First-principles data

formula & theory & reaction energy [eV] \\
\hline
reaction between F(HO)₂Si-OSiF₃ and two molecules of HF & ωB97M-V (PySCF) & -0.144 \\
SiF2 leaving F2(H3SiO)Si-SiF3 & MP2 (Psi4, basis: jun-cc-pV(Q+d)Z) & 1.245 \\